{"formula": "Ba2 Ca1 P2", "sg": "Cmcm", "xc": "G0W0 from r2SCAN", "theoretical difference between the direct and fundamental G0W0 band gaps without excitonic effects [eV]": 0.00}